monoclinic Pd$_4$Pt$_2$Au [C2/m]; r2SCAN meta-GGA; plasma frequency: 4.68 eV; rms Fermi velocity: 2.96 ×10⁵ m/s; resistivity times mean free path: 8.68 ×10⁻¹⁶ Ω m²; lowest plasma frequency: 4.31 eV; highest plasma frequency: 5.00 eV; resistivity times mean free path along best axis: 7.98 ×10⁻¹⁶ Ω m²
rhombohedral LiMn$_3$(HSeO$_3$)$_6$(SeO$_3$)$_2$ [R$\bar{3}$]; r²SCAN+U; elastic constant (C11): 82.8 GPa; elastic constant (C12): 23.9 GPa; elastic constant (C13): 15.6 GPa; elastic constant (C33): 64.3 GPa; elastic constant (C44): 18.4 GPa; elastic constant (C14): -5.4 GPa
hexagonal CsYSeS [P6$_3$mc]; r²SCAN+SOC; valence spin splitting: 0.00 meV; conduction spin splitting: 0.00 meV
orthorhombic Y$_3$Ru$_2$Zn$_9$ [Immm]; r2SCAN meta-GGA; reflectance (450 nm): 52 %; reflectance (550 nm): 61 %; reflectance (633 nm): 65 %; reflectance (650 nm): 65 %
cubic Zr$_6$BiSb [Pm$\bar{3}$]; r2SCAN meta-GGA; energy of formation: -0.37 eV/atom
tetragonal Zr$_2$MnZn [P4/mmm]; r2SCAN meta-GGA; volume: 18.7 Å³/atom
monoclinic MgZn(TeO$_3$)$_2$ [C2/c]; r²SCAN shifted to the HSE06 gap; refractive index at long wavelengths: 1.98; electronic permittivity: 3.92; refractive index at 589 nm: 2.04; birefringence at long wavelengths: 0.125; birefringence at 589 nm: 0.147; Abbe number: 23
tetragonal Sr$_2$Mg$_4$Sn$_3$Bi [P$\bar{4}$m2]; r2SCAN meta-GGA; calculated band gap: 0.00 eV
triclinic C$_{12}$H$_8$ClFN$_4$O$_7$ [P$\bar{1}$]; r²SCAN+rVV10; hole mass (along a): 3.1 m_e; hole mass (at 4° from the normal to the ac plane): 30 m_e
monoclinic Cu$_5$SnO$_4$(BO$_3$)$_2$ [P2$_1$/c]; r²SCAN+U; field gradient Vzz (Sn): -11.9 ×10²¹ V/m²; field gradient's asymmetry (Sn): 0.60
tetragonal BaYCoMnO$_5$ [P4mm]; r²SCAN+U; site moments (Co): -2.36 μB; site moments (Mn): 3.52 μB
monoclinic BaMg$_9$In$_3$ [C2/m]; r2SCAN meta-GGA; mean Bader basin volume (Ba): 30.6 Å³; mean Bader basin volume (Mg): 14.2 Å³; mean Bader basin volume (In): 52.3 Å³